In$_{0.56}$Mg$_{0.24}$Si$_{0.2}$O$_{1.48}$ glass by r2SCAN+rVV10 (remark: a learned potential made the glass) => density 5.295 g/cm³, Young's modulus 99.8 GPa, mean coordination of the cations 5.10, mean bond length 2.047 Å, formation energy -2.29 eV/atom
Si$_{0.84}$B$_{0.16}$O$_{1.92}$ glass by r2SCAN+rVV10 (remark: a learned potential made the glass) => density 2.142 g/cm³, Young's modulus 55.7 GPa, mean coordination of the cations 3.83, mean bond length 1.587 Å, formation energy -2.91 eV/atom
In$_{0.2}$Ge$_{0.24}$Te$_{0.56}$ glass by r2SCAN+rVV10 (remark: a learned potential made the glass) => density 5.722 g/cm³, Young's modulus 28.5 GPa, mean coordination 3.15, mean bond length 2.807 Å, formation energy -0.129 eV/atom
Co$_{0.66}$Ta$_{0.12}$B$_{0.22}$ glass by r²SCAN (remark: a learned potential made the glass) => density 10.05 g/cm³, mean coordination 12.0, mean bond length 2.450 Å, formation energy -0.0356 eV/atom
GaInO$_x$ glass (Ga:In = 68:32) by r2SCAN+rVV10 (remark: a learned potential made the glass) => density 5.838 g/cm³, Young's modulus 114 GPa, mean coordination of the cations 4.88, mean bond length 1.988 Å, formation energy -1.93 eV/atom
In$_{0.4}$Zn$_{0.39}$Sn$_{0.21}$O$_{1.41}$ glass by r2SCAN+rVV10 (remark: a learned potential made the glass) => density 6.447 g/cm³, Young's modulus 107 GPa, mean coordination of the cations 5.20, mean bond length 2.087 Å, formation energy -1.70 eV/atom
amorphous Ga67Zn19Zr14 oxide by r2SCAN+rVV10 (remark: a learned potential made the glass) => density 5.209 g/cm³, Young's modulus 104 GPa, mean coordination of the cations 4.74, mean bond length 1.949 Å, formation energy -2.20 eV/atom
Co$_{0.5}$Fe$_{0.21}$Al$_{0.17}$Nb$_{0.12}$ glass by r²SCAN (remark: a learned potential made the glass) => density 7.561 g/cm³, mean coordination 12.5, mean bond length 2.613 Å, formation energy -0.0325 eV/atom
Fe$_{0.84}$P$_{0.16}$ glass by r²SCAN (remark: a learned potential made the glass) => density 7.202 g/cm³, mean coordination 12.4, mean bond length 2.573 Å, formation energy -0.0696 eV/atom
Sb$_{0.15}$Te$_{0.12}$Se$_{0.73}$ glass by r2SCAN+rVV10 (remark: a learned potential made the glass) => density 4.849 g/cm³, Young's modulus 15.9 GPa, mean bond length 2.546 Å, formation energy 0.00681 eV/atom
amorphous Ge18Sb5Te50Se27 by r2SCAN+rVV10 (remark: a learned potential made the glass) => density 5.099 g/cm³, Young's modulus 17.9 GPa, mean coordination 2.49, mean bond length 2.611 Å, formation energy -0.0281 eV/atom
Si$_{0.7}$Ca$_{0.3}$O$_{1.7}$ glass by r2SCAN+rVV10 (remark: a learned potential made the glass) => density 2.555 g/cm³, Young's modulus 63.7 GPa, mean coordination of the cations 4.58, mean bond length 1.927 Å, formation energy -3.08 eV/atom